Calculated properties

Crystal & Space group & Method & Mean atomic volume [Å^3/atom] \\
\hline
Na$_3$HF$_2$ & P$\bar{3}$m1 & B1WC & 12.7 \\